First-principles data

the gas-phase ion-pair formation e⁻ + SiEt(OMe) → Si(OMe)⁺ + C2H5⁻ + e⁻ by CCSD(T)//ωB97X-D3(BJ) (remark: not checked against measurements) → thermochemical threshold energy at 0 K 9.39 eV
gas-phase dissociation SiF3(NEtMe) → SiF3 + NEtMe by ωB97M-V//ωB97X-D3(BJ) (remark: not checked against measurements) → bond dissociation energy at 0 K 4.56 eV